Simulation summary

We ran r2SCAN on Ti₄Au₄N₃ [#123] and found that its density is 11.06 g cm⁻³, its formation energy with respect to competing phases is 159 meV atom⁻¹, its cohesive energy of the solid is 5.29 eV per atom and its density of states at the Fermi level is 0.40 per eV per atom.

We ran r2SCAN on the (1 1 0) facet of HfIrAs [#62] and found that its electron work function is 4.55 eV.